First-principles data

B2GP-PLYP-D3(BJ)//ωB97X-D3(BJ) predicts that the gas-phase dissociative electron attachment e⁻ + tBuSH → StBu⁻ + H (parent molecule: tert-butanethiol) (remark: not checked against measurements) has a reaction threshold energy from thermochemistry at 0 K of 1.65 eV.
ωB97M-V//ωB97X-D3(BJ) gives the gas-phase dissociative ionization e⁻ + Sb(NMe2) → Sb + NMe2⁺ + 2 e⁻ (remark: not checked against measurements; a ground state's spin is unsure; the ion is taken intact, though it has a lower isomer) a reaction threshold energy from thermochemistry at 0 K of 10.70 eV.